First-principles data

| Compound | Symmetry | Functional | Result | expt. |
|---|---|---|---|---|
| Li$_3$CuSe$_2$ | Ibam | HSE06 | computed minimum direct band gap 3.15 eV; computed fundamental gap including spin–orbit effects 3.12 eV | - |
| Rb$_3$LaBi$_2$S$_6$ | C2/m | HSE06 | computed minimum direct band gap 2.93 eV; computed fundamental gap including spin–orbit effects 2.31 eV; computed minimum vertical band gap in the presence of SOC 2.31 eV | - |
| Cs₂NaSc₃F₁₂ | R3̄m | HSE06 | computed minimum direct band gap 8.69 eV; computed fundamental gap including spin–orbit effects 8.65 eV | - |
| cubic lanthanum orthochromite | - | HSE06 | computed minimum direct band gap 4.45 eV | LaCrO3 (orthorhombic, Pnma): optical gap 3.4 eV (optical measurement) |
| Li5MnO4 | P-1 | HSE06 | computed minimum direct band gap 4.47 eV | - |
| RbAgUSe$_3$ | Cmcm | HSE06 | computed minimum direct band gap 2.04 eV | - |
| SrYCuTeSe$_2$ | Cmcm | HSE06 | computed minimum direct band gap 1.65 eV; computed fundamental gap including spin–orbit effects 1.42 eV; computed minimum vertical band gap in the presence of SOC 1.53 eV | - |
| C$_{17}$H$_8$Fe$_2$O$_5$ | P$\bar{1}$ | HSE06 | computed minimum direct band gap 2.94 eV; computed fundamental gap including spin–orbit effects 2.93 eV | - |